| Formula | Space group | System | Functional | Result | experiment |
|---|---|---|---|---|---|
| GaAlN2 | Pmn21 | - | GLLB-SC | theoretical bandgap 4.7 eV | - |
| tetragonal K<sub>2</sub>MgH<sub>2</sub>F<sub>2</sub> | No. 139 | - | SevenNet-l3i5 (machine-learned potential) | G<sub>H</sub> 20.57 GPa; polycrystalline Young's modulus (Hill) 47.83 GPa; elastic constant C<sub>11</sub> 73.10 GPa; elastic constant C<sub>12</sub> 17.45 GPa; elastic constant C<sub>13</sub> 7.84 GPa; elastic constant C<sub>33</sub> 27.27 GPa | - |
| bromellite (BeO) | - | (10-10) surface, thickness t = 9.3 Å | PBEsol | theoretical minimum direct band gap 5.797 eV | bulk BeO (P63mc): band gap 10.4 eV |
| D019 Fe<sub>3</sub>Ga(0001) | - | thickness t = 4.1 Å | PBE | density of states within about 0.2 eV of the Fermi energy 1.202 states/eV per atom; spin polarisation near the Fermi level -55.82 %; largest atomic spin magnetic moment 2.359 μ_B | - |